bare W(100), recoil ejection of W from the surface, kick 25° from the outward normal at a random open azimuth to the W atom, which has 9 W-W bonds to the surface and is outermost, 0.80 nm² cell at 0 K by r2SCAN molecular dynamics (remark: not checked against measurements; r2SCAN probably overstates the slab's magnetism; the free atom's calculated spin isn't the real one's) => estimated final outward KE of ejected W following a recoil of 13.4 eV 0.18 eV, estimated final outward KE of ejected W following a recoil of 14.14 eV 0.93 eV, estimated final outward KE of ejected W following a recoil of 15.53 eV 2.23 eV